Calculated properties

1. amorphous In-Ga oxide (In:Ga = 3:1), Ga atom (bonded to 5 O; 2.48 Å from the defect) at interstitial H (charge +1; as a hydroxyl; nearest metals Ga at 2.5 Å, In at 2.6 Å, In at 2.9 Å, In at 3.0 Å and In at 3.1 Å): r2SCAN meta-GGA (remark: such values missed their lab check; a learned potential made the glass) gallium-71 quadrupolar coupling C_Q 18.4 MHz, electric field gradient asymmetry parameter 0.52
2. amorphous Ga-Zn mixed oxide with a molar Ga-to-Zn ratio of 1:1, Ga atom (bonded to 4 O; 3.86 Å from the defect) at an O vacancy holding two H (charge 0; as two H on metals; the missing O was bonded to 2 Ga and 1 Zn; nearest metals Ga at 1.8 Å, Zn at 2.0 Å, Zn at 3.0 Å, Zn at 3.1 Å and Ga at 3.2 Å): r2SCAN meta-GGA (remark: such values missed their lab check; a learned potential made the glass; includes a lasting rearrangement of the glass) gallium-71 quadrupolar coupling C_Q 5.3 MHz, electric field gradient asymmetry parameter 0.48
3. amorphous Ga-Zn mixed oxide with a molar Ga-to-Zn ratio of 2:1, Ga atom (neighbours O at 1.83, 1.84 and 1.91 Å; H at 1.64 Å; nearest metal Zn at 3.16 Å; 1.64 Å from the defect) at interstitial H (charge -1; as H on metal; nearest metals Ga at 1.6 Å, Zn at 1.8 Å, Zn at 3.0 Å, Ga at 3.4 Å and Ga at 3.4 Å): LAK on r2SCAN geometries (remark: such values missed their lab check; a learned potential made the glass; usually not the lowest form at this charge) gallium-71 quadrupolar coupling C_Q 17.2 MHz, electric field gradient asymmetry parameter 0.43
4. amorphous In-Ga-Zn oxide (In:Ga:Zn = 3:2:1), Ga atom (bonded to 5 O; 3.98 Å from the defect) at an O vacancy (charge 0; the missing O was bonded to 1 In and 2 Ga; nearest metals Ga at 1.5 Å, Ga at 1.7 Å, In at 2.7 Å, Ga at 3.3 Å and Zn at 3.6 Å): r2SCAN meta-GGA (remark: such values missed their lab check; a learned potential made the glass) gallium-71 quadrupolar coupling C_Q 18.8 MHz, electric field gradient asymmetry parameter 0.58
5. amorphous In-Ga mixed oxide with a molar In-to-Ga ratio of 1:2, Ga atom (bonded to 5 O; 3.44 Å from the defect) at interstitial H (charge -1; as H on metal; nearest metals Ga at 1.7 Å, Ga at 1.9 Å, In at 3.3 Å, Ga at 3.4 Å and Ga at 3.4 Å): LAK on r2SCAN geometries (remark: such values missed their lab check; a learned potential made the glass; usually not the lowest form at this charge) gallium-71 quadrupolar coupling C_Q -15.7 MHz
6. amorphous In-Ga-Zn-O (In:Ga:Zn = 1:3:2), Ga atom (bonded to 5 O; 2.51 Å from the defect) at interstitial H (charge +1; as a hydroxyl; nearest metals Ga at 2.5 Å, Ga at 2.5 Å, Ga at 3.3 Å, Zn at 3.4 Å and Ga at 3.5 Å): HSE06 on r2SCAN geometries (remark: such values missed their lab check; a learned potential made the glass; the sign means little, as η is near 1) gallium-71 quadrupolar coupling C_Q 7.8 MHz
7. amorphous In-Ga-Zn-O (In:Ga:Zn = 2:1:3), Ga atom (bonded to 4 O; 3.99 Å from the defect) at interstitial H (charge -1; as a hydroxyl; nearest metals Zn at 2.5 Å, Zn at 2.5 Å, In at 2.7 Å, Ga at 2.7 Å and Zn at 3.2 Å): LAK on r2SCAN geometries (remark: such values missed their lab check; a learned potential made the glass; it may ionize in a larger cell; metals trap two of the electrons, and in HSE06 such forms are almost never as stable as charge +1; the sign means little, as η is near 1) gallium-71 quadrupolar coupling C_Q 12.4 MHz
8. amorphous In-Ga-Zn oxide (In:Ga:Zn = 2:1:1), Ga atom (bonded to 4 O; 2.84 Å from the defect) at interstitial H (charge -1; as H on metal; nearest metals Ga at 1.6 Å, In at 2.6 Å, Ga at 2.7 Å, Zn at 2.7 Å and Ga at 2.8 Å): HSE06 on r2SCAN geometries (remark: such values missed their lab check; a learned potential made the glass; usually not the lowest form at this charge) gallium-71 quadrupolar coupling C_Q -19.8 MHz
9. amorphous In-Ga-Zn-O (In:Ga:Zn = 1:3:6), Ga atom (bonded to 4 O at 1.83 to 1.86 Å), pristine structure from quench run 8: r2SCAN meta-GGA (remark: such values missed their lab check; a learned potential made the glass) gallium-71 quadrupolar coupling C_Q -7.1 MHz, electric field gradient asymmetry parameter 0.85
10. amorphous In-Ga-Zn-O (In:Ga:Zn = 2:3:1), Ga atom (bonded to 5 O at 1.83 to 2.11 Å), pristine structure from quench run 7: HSE06 on r2SCAN geometries (remark: such values missed their lab check; a learned potential made the glass) gallium-71 quadrupolar coupling C_Q 13.9 MHz
11. amorphous Ga₂O₃ (a-Ga₂O₃), Ga atom (bonded to 4 O; 3.63 Å from the defect) at an O vacancy holding one H (charge -1; as H on metal; the missing O was bonded to 3 Ga; nearest metals Ga at 1.5 Å, Ga at 1.8 Å, Ga at 2.2 Å, Ga at 3.3 Å and Ga at 3.4 Å): r2SCAN meta-GGA (remark: such values missed their lab check; a learned potential made the glass; metals trap two of the electrons) gallium-71 quadrupolar coupling C_Q -16.6 MHz, electric field gradient asymmetry parameter 0.80
12. amorphous In-Ga-Zn-O (In:Ga:Zn = 1:2:1), Ga atom (bonded to 4 O; 3.17 Å from the defect) at an O vacancy with two H 2.2 and 4.7 Å away (charge +2; as one H on metal and a hydroxyl; the missing O was bonded to 2 In, 1 Ga and 1 Zn; the metals nearest to the vacant site are Zn at 2.0 Å, Ga at 2.1 Å, In at 2.5 Å, In at 2.9 Å and Ga at 3.2 Å): r2SCAN meta-GGA (remark: such values missed their lab check; a learned potential made the glass) gallium-71 quadrupolar coupling C_Q -21.3 MHz, electric field gradient asymmetry parameter 0.77
13. amorphous In-Ga mixed oxide with a molar In-to-Ga ratio of 1:5, Ga atom (bonded to 6 O at 1.92 to 2.27 Å), pristine structure from quench run 7: r2SCAN meta-GGA (remark: such values missed their lab check; a learned potential made the glass) gallium-71 quadrupolar coupling C_Q 18.2 MHz, electric field gradient asymmetry parameter 0.35
14. amorphous In-Ga-Zn-O (In:Ga:Zn = 5:1:6), Ga atom (bonded to 4 O; 2.68 Å from the defect) at interstitial H (charge -1; as a hydroxyl; nearest metals In at 2.6 Å, In at 2.6 Å, In at 2.6 Å, Ga at 2.7 Å and Zn at 2.9 Å): HSE06 on r2SCAN geometries (remark: such values missed their lab check; a learned potential made the glass; it may ionize in a larger cell; metals trap two of the electrons, and in HSE06 such forms are almost never as stable as charge +1; includes a lasting rearrangement of the glass) gallium-71 quadrupolar coupling C_Q 20.9 MHz
15. InGaZnO₄ quenched into the amorphous state at 270 K ps⁻¹, Ga atom (bonded to 4 O; 3.89 Å from the defect) at two interstitial H from a split H2 (charge 0; as one H on metal and a hydroxyl; the metals nearest to either H are Zn at 1.7 Å, In at 2.1 Å, Zn at 2.5 Å, Zn at 2.5 Å and In at 2.7 Å): HSE06 on r2SCAN geometries (remark: such values missed their lab check; a learned potential made the glass) gallium-71 quadrupolar coupling C_Q -19.1 MHz
16. amorphous In-Ga-Zn-O (In:Ga:Zn = 3:1:1), Ga atom (bonded to 4 O; 2.85 Å from the defect) at an O vacancy holding one H (charge -1; as H on metal; the missing O was bonded to 3 In and 1 Zn; nearest metals In at 2.0 Å, Zn at 2.2 Å, In at 2.3 Å, In at 2.3 Å and Ga at 3.0 Å): LAK on r2SCAN geometries (remark: such values missed their lab check; a learned potential made the glass; it may ionize in a larger cell; metals trap two of the electrons, and in HSE06 such forms are almost never as stable as charge +1; includes a lasting rearrangement of the glass) gallium-71 quadrupolar coupling C_Q 17.5 MHz
17. amorphous In-Ga mixed oxide with a molar In-to-Ga ratio of 1:1, Ga atom (bonded to 5 O; to 4 O without the defect; 3.98 Å from the defect) at an O vacancy (charge +2; the missing O was bonded to 1 In and 2 Ga; nearest metals In at 2.2 Å, Ga at 2.4 Å, Ga at 2.8 Å, In at 2.9 Å and In at 3.4 Å): HSE06 on r2SCAN geometries (remark: such values missed their lab check; a learned potential made the glass; includes a lasting rearrangement of the glass) gallium-71 quadrupolar coupling C_Q -20.0 MHz
18. amorphous Ga-Zn oxide (Ga:Zn = 5:1), Ga atom (with a share of the trapped electrons; neighbours O at 1.90, 1.91 and 1.97 Å; nearest metal Zn at 2.46 Å; 2.39 Å from the defect) at interstitial H (charge -1; as a hydroxyl; nearest metals Ga at 2.4 Å, Ga at 2.5 Å, Zn at 2.8 Å, Ga at 2.9 Å and Ga at 3.0 Å): r2SCAN meta-GGA (remark: such values missed their lab check; a learned potential made the glass; metals trap two of the electrons; includes a lasting rearrangement of the glass) gallium-71 quadrupolar coupling C_Q -30.3 MHz, electric field gradient asymmetry parameter 0.32
19. amorphous In-Ga-Zn oxide (In:Ga:Zn = 1:4:1), Ga atom (bonded to 5 O; to 4 O without the defect; 3.77 Å from the defect) at interstitial H (charge -1; as H on metal; nearest metals Ga at 1.6 Å, Ga at 1.8 Å, Zn at 2.8 Å, Ga at 3.1 Å and In at 3.2 Å): HSE06 on r2SCAN geometries (remark: such values missed their lab check; a learned potential made the glass; usually not the lowest form at this charge) gallium-71 quadrupolar coupling C_Q -11.7 MHz
20. amorphous In-Ga mixed oxide with a molar In-to-Ga ratio of 2:1, Ga atom (bonded to 6 O; 2.55 Å from the defect) at interstitial H (charge -1; as a hydroxyl; nearest metals Ga at 2.6 Å, In at 2.7 Å, In at 2.7 Å, In at 2.8 Å and Ga at 3.0 Å): HSE06 on r2SCAN geometries (remark: such values missed their lab check; a learned potential made the glass; it may ionize in a larger cell; metals trap two of the electrons, and in HSE06 such forms are almost never as stable as charge +1; the sign means little, as η is near 1) gallium-71 quadrupolar coupling C_Q 20.7 MHz
21. amorphous In-Ga-Zn-O (In:Ga:Zn = 4:1:1), Ga atom (bonded to 4 O at 1.79 to 1.96 Å), pristine structure from quench run 7: r2SCAN meta-GGA (remark: such values missed their lab check; a learned potential made the glass) gallium-71 quadrupolar coupling C_Q -33.1 MHz, electric field gradient asymmetry parameter 0.56
22. amorphous Ga-Zn mixed oxide with a molar Ga-to-Zn ratio of 1:2, Ga atom (bonded to 4 O; 2.96 Å from the defect) at interstitial H (charge -1; as a hydroxyl; nearest metals Zn at 2.5 Å, Ga at 2.5 Å, Zn at 2.6 Å, Ga at 2.7 Å and Zn at 2.8 Å): r2SCAN meta-GGA (remark: such values missed their lab check; a learned potential made the glass; it may ionize in a larger cell; metals trap two of the electrons, and in HSE06 such forms are almost never as stable as charge +1) gallium-71 quadrupolar coupling C_Q 7.4 MHz, electric field gradient asymmetry parameter 0.75
23. amorphous In-Ga-Zn-O (In:Ga:Zn = 2:1:2), Ga atom (bonded to 4 O; 3.15 Å from the defect) at interstitial H (charge -1; as a hydroxyl; nearest metals Zn at 2.4 Å, In at 2.5 Å, Zn at 2.6 Å, Zn at 3.0 Å and In at 3.0 Å): r2SCAN meta-GGA (remark: such values missed their lab check; a learned potential made the glass; it may ionize in a larger cell; metals trap two of the electrons, and in HSE06 such forms are almost never as stable as charge +1; includes a lasting rearrangement of the glass) gallium-71 quadrupolar coupling C_Q -17.1 MHz, electric field gradient asymmetry parameter 0.85